Computed values

Cu [Fm-3m], ordered alloy with Pt on 1 of 16 Cu sites, neutral Cu15Pt cell of symmetry Im-3m, in tension along [110], other stresses relaxed by DFT (PBEsol) (remark: not checked against measurements; earlier instabilities weren't tested; too small to tell from the k-mesh's error) → relative change in theoretical tensile strength σ_th vs. the pure host 1.3 %